At the r2SCAN with HSE06's shift level, amorphous 65.9SnO2·25.9ZnO·8.1Ga2O3 (remark: a learned potential made the glass) shows a real part of the refractive index at 633 nm of 2.050. At the r2SCAN with HSE06's shift level, amorphous 70.8ZnO·12.4Ga2O3·16.9SiO2 (remark: a learned potential made the glass) shows a real part of the refractive index at 633 nm of 1.866.